DFT results

Zr6Pb2O (P4/mnc), (001) surface, ending in Zr2Pb2 over Zr4O; DFT-r2SCAN; work function Φ: 3.66 eV
MnPt0.5Rh0.5 (Pm-3m), random alloy; DFT-r2SCAN; mean Mn–Pt NN distance: 2.67 Å; mean Mn–Rh NN distance: 2.65 Å
orthorhombic Tm3Os(100) slab (Pnma), terminated by 2 Tm, with Os beneath; DFT-r2SCAN; work function Φ: 2.94 eV
tetragonal La5Si3O(101) slab (I4/mcm), La-terminated, with La and Si beneath and, on the other side, La-terminated, with Si beneath; DFT-r2SCAN; average surface formation energy: 0.95 J/m²; directionally averaged mean tensile surface stress f: 0.4 N/m